Calculated properties

r2SCAN run on Ba2CeCu2S5 (C2/m) finished: electron effective mass = 19.00 m_e
r2SCAN+U run on CuFe3(PO4)4 (Pm) finished: electron effective mass = 1.40 m_e
r2SCAN run on Ni2In-type calcium hydride (P63/mmc) finished: electron effective mass = 0.54 m_e
r2SCAN run on LaScO2Se (Cmcm) finished: electron effective mass = 1.30 m_e
r2SCAN+rVV10 run on C12H11N5O (P21) finished: electron effective mass = 19.00 m_e
r2SCAN+U run on Mn5CrO8 (C2/m) finished: electron effective mass = 1.60 m_e
r2SCAN+rVV10 run on RbLaSeS (R3m) finished: electron effective mass = 0.67 m_e
r2SCAN run on K2SiO3 (potassium metasilicate) (P21/c) finished: electron effective mass = 0.52 m_e
r2SCAN run on Rb2CeUN4 (P2/m) finished: electron effective mass = 4.30 m_e
r2SCAN+rVV10 run on GeSbSe (C2/m) finished: electron effective mass = 0.42 m_e
r2SCAN run on BaCrO4 (barium chromate) (Cmcm) finished: electron effective mass = 1.70 m_e
r2SCAN run on RbSn2(AsO4)3 (R-3c) finished: electron effective mass = 0.35 m_e
r2SCAN run on BaPbP2O7 (Pnma) finished: electron effective mass = 2.10 m_e
r2SCAN+rVV10 run on TlAgRe2O8 (C2/m) finished: electron effective mass = 3.80 m_e
r2SCAN+rVV10 run on C13H6S12 (P-1) finished: electron effective mass = 3.00 m_e
r2SCAN run on BaP3 (C2/m) finished: electron effective mass = 0.27 m_e
r2SCAN run on Ag3Sc3TiS8 (R-3m) finished: electron effective mass = 1.90 m_e
r2SCAN+rVV10 run on Y3BiSe6 (P21/m) finished: electron effective mass = 1.10 m_e
r2SCAN+U run on SrCoCmO4 (I4mm) finished: electron effective mass = 0.81 m_e
r2SCAN+rVV10 run on RbPuTe2 (R-3m) finished: electron effective mass = 9.60 m_e
r2SCAN run on ZnGe(PO4)2 (C2/m) finished: electron effective mass = 0.45 m_e
r2SCAN+U run on Ni2Fe3Nb(PO4)6 (R3) finished: electron effective mass = 24.00 m_e
r2SCAN run on alpha-Bi(SeO3)Cl finished: electron effective mass = 1.20 m_e
r2SCAN run on Ruddlesden–Popper Ho2Ti2O5S2 finished: electron effective mass = 0.92 m_e
r2SCAN+rVV10 run on C13H9Cl2N5O2S (P-1) finished: electron effective mass = 8.80 m_e
r2SCAN+U run on Sr2GaWO6 (P21/c) finished: electron effective mass = 1.80 m_e
r2SCAN+rVV10 run on Cs2Pa2S5 (Cmce) finished: electron effective mass = 6.90 m_e
r2SCAN+U+rVV10 run on K2VI4Br2 (C2/m) finished: electron effective mass = 2.70 m_e
r2SCAN run on K4P2Se6·4H2O (Cmce) finished: electron effective mass = 0.69 m_e
r2SCAN+rVV10 run on C9H20N2O4 (P21) finished: electron effective mass = 3.70 m_e
r2SCAN+rVV10 run on Sr2SnSe3 (P-3m1) finished: electron effective mass = 0.31 m_e
r2SCAN+rVV10 run on Cs2PdCl6 (cesium hexachloropalladate(IV)) (Fm-3m) finished: electron effective mass = 0.92 m_e